When the TS geometry for migration of atomic silicon into the Al₃Ti(110) surface terminated by Al (1.4 Si atoms/nm², between its most stable site on the surface and that up to 2.15 Å deep) is calculated with rev-vdW-DF2 (remark: the saddle leads to a state with a displaced host atom), the height of Si above the clean surface's top atoms is -0.91 Å, the distance from Si to the nearest Al is 2.34 Å, the distance from Si to the nearest Ti is 2.72 Å and the Bader charge of Si is -2.42 e.